DFT results

monoclinic In<sub>3</sub>GaP<sub>3</sub>As (Pm), external pressure of 6 GPa; GGA-PBEsol; average volume per atom: 22.8 Å³ per atom
RbAgNa2SeS (Imm2); MACE-MPA-0 (machine-learned potential); average volume per atom: 26.7 Å³ per atom
orthorhombic Al<sub>3</sub>B<sub>2</sub>As<sub>5</sub> (Imm2), biaxially strained by +3% in the (100) plane; mBJ; calculated electronic band gap: 1.22 eV
Ti2NbN3 (Immm); PET-OMat-S (machine-learned potential); enthalpy of formation: -1.50 eV atom⁻¹
orthorhombic BaCa<sub>2</sub>S<sub>3</sub> (Immm); HSE; enthalpy of formation: -2.26 eV atom⁻¹
SrCaSb4 (P-1); GGA-PBEsol; average nearest-neighbor distance around Ca (CN = 10): 3.386 Å
AuAlTe2 (I-42d); HSE; calculated electronic band gap: 1.16 eV
hexagonal HfS<sub>2</sub> (P6<sub>3</sub>mc); optB88-vdW; frequency of the lowest Γ-point optical mode (negative values denote imaginary frequencies): 33.81 cm^-1
Cu7Ge (Fm-3m), +0.75% shear strain between [110] and [001]; AM05; DOS near E<sub>F</sub> (about ±0.2 eV): 0.263 states/eV per atom; strain-induced change in total energy: 0.246 meV/atom; τ: 0.898 GPa
CsRb3H4Se4 (P1), -1% uniaxial strain along [100]; r²SCAN; average volume per atom: 30.5 Å³ per atom
hexagonal SrPdAg<sub>4</sub> (P-6m2); vdW-DF-cx; DOS near E<sub>F</sub> (about ±0.2 eV): 0.275 states/eV per atom
cubic GaAl<sub>6</sub>BN<sub>8</sub> (F-43m), external pressure of 1.5 GPa; GGA-PBEsol; calculated electronic band gap: 3.09 eV
trigonal LiCaZnF<sub>6</sub> (P312), keeping the LiSrZnF<sub>6</sub> lattice; HSE (remark: doubtful: the run may have ended in a false, metastable or unconverged electronic or spin state); frequency of the lowest Γ-point optical mode (negative values denote imaginary frequencies): -366.0 cm^-1
tetragonal BaCuGaGe<sub>2</sub> (I-4m2); GGA-PBEsol; frequency of the lowest Γ-point optical mode (negative values denote imaginary frequencies): -44.07 cm^-1
HfNi2Si2 (I4/mmm); DFT-LDA; frequency of the lowest Γ-point optical mode (negative values denote imaginary frequencies): 143.6 cm^-1
ZrVB4 (P6/mmm), on the lattice of TaVB4; r2SCAN+SOC; DOS near E<sub>F</sub> (about ±0.2 eV): 0.276 states/eV per atom
orthorhombic TiTaW<sub>4</sub> (Cmmm); r²SCAN; a-axis lattice constant: 4.487 Å; b-axis lattice constant: 9.649 Å; lattice parameter c: 4.492 Å; calculated density: 16.46 g cm⁻³; ⟨d<sub>NN</sub>⟩: 2.727 Å
tetragonal Ca<sub>2</sub>MgF<sub>6</sub> (I4/mmm); GGA-PBEsol; harmonic mean of the directional hole effective masses: 2.733 m0
cubic ZrRuFeSi (F-43m); SevenNet-0 (machine-learned potential); average volume per atom: 14.3 Å³ per atom
tetragonal MgZrZn<sub>2</sub> (P4/mmm); vdW-DF-cx; DOS near E<sub>F</sub> (about ±0.2 eV): 0.522 states/eV per atom; average Fermi velocity: 5.066 10⁵ m/s
tetragonal LaHg<sub>3</sub>Al (I4mm), biaxially strained by -1% in the (001) plane; HSE; frequency of the lowest Γ-point optical mode (negative values denote imaginary frequencies): 42.09 cm^-1
orthorhombic TiMoN<sub>2</sub> (Amm2), keeping the WMoN<sub>2</sub> lattice; HISS; DOS near E<sub>F</sub> (about ±0.2 eV): 0.068 states/eV per atom
hexagonal NbRuZn (P6<sub>3</sub>/mmc); GGA-PBEsol; DOS near E<sub>F</sub> (about ±0.2 eV): 1.277 states/eV per atom; Drude plasma energy ħω_p averaged over directions: 3.823 eV; Drude plasma frequency for light polarized in the basal plane: 3.367 eV; free-carrier plasma energy in the c direction: 4.600 eV; direction-averaged ρλ: 8.985 10⁻¹⁶ Ω m²; resistivity–mean free path product in the basal plane: 12.33 10⁻¹⁶ Ω m²
monoclinic CsRb<sub>5</sub>Au<sub>2</sub>Br<sub>4</sub> (C2/m); GW (G₀W₀@HSE06); calculated electronic band gap: 5.59 eV
TiV2Ru (F-43m), at 3 GPa; GGA-PBEsol (remark: without LO-TO splitting); highest optical phonon frequency at Γ: 295 cm^-1
CsNaZnO2 (C2/c); DFT-LDA; enthalpy of formation: -1.55 eV atom⁻¹
Hf3Ti3In2 (C222); r2SCAN+D3(BJ)-ATM; mixing enthalpy with respect to I4/mmm Ti<sub>3</sub>In and I4/mmm Hf<sub>3</sub>In: 24.01 meV/atom
MgZnSn2P3Sb (P1); PBE0; calculated minimum direct band gap: 1.878 eV
monoclinic Li<sub>2</sub>ZnSiS<sub>2</sub>Se<sub>2</sub> (C2); r²SCAN; average volume per atom: 20.7 Å³ per atom
MnFeIrSn (Pmmm); DFT-LDA; total magnetic moment per atom: 1.05 μB per atom
monoclinic InGaTe<sub>2</sub> (Cm); DFT-LDA; average volume per atom: 28.0 Å³ per atom
monoclinic SnSi<sub>5</sub>N<sub>8</sub> (Pm); GGA-PBEsol; enthalpy of formation: -0.89 eV atom⁻¹